DFT (PBE) predicts that GeSi3 (No. 160) ((0001) biaxial strain, ε = +1.5%) has a lowest optical phonon at the zone centre (negative if imaginary) of 94.63 cm⁻¹.
DFT (PBE) predicts that a two-dimensional crystal of Sb2SeTe2 has a lowest optical phonon at the zone centre (negative if imaginary) of 46.11 cm⁻¹.